r2SCAN+U gives FFeO4P (#15) a largest on-site spin moment (sphere-integrated) of 3.86 μ_B and an E(best non-AM order) − E(best AM order) of -82 meV per magnetic atom.